Computed values

crystal	system	method	remark	common logarithm of the net per-site reaction rate in s⁻¹ at 150 °C, competition from other reactions ignored	common logarithm of the net per-site reaction rate in s⁻¹ at 250 °C, competition from other reactions ignored	common logarithm of the net per-site reaction rate in s⁻¹ at 350 °C, competition from other reactions ignored	common logarithm of the net per-site reaction rate in s⁻¹ at 450 °C, competition from other reactions ignored
clean, unfunctionalized surface of amorphous HfO2	reaction HfCp(NMe2)3 → Hf(C5H5)(NMe2)2* + NMe2* (HfCp(NMe2)3 = (cyclopentadienyl)tris(dimethylamido)hafnium), A = 1.19 nm², P = 10 Pa	transition-state theory on rev-vdW-DF2//r2SCAN+rVV10	this method missed its lab check on sticking probabilities; crowded by its periodic images; one patch of a glass that a learned potential made	4.1	4.1	4.0	4.0